First-principles data

With DD-PBE0 on HSE06 geometries, we obtain for W<sub>Si</sub> in 3C-SiC (space group F-43m) (3C polytype, charge 0, spin 1, about Td symmetry, nucleus: Si with 4 C at 1.89 Å, 4.36 Å from the atom with the most spin, mean of 6 alike) (remark: the isotropic part lacks core polarization) a ²⁹Si a<sub>iso</sub> of -1.20 MHz and an axial spin-dipolar term b of the ²⁹Si A-tensor (A∥ = a<sub>iso</sub> + 2b) of -0.17 MHz.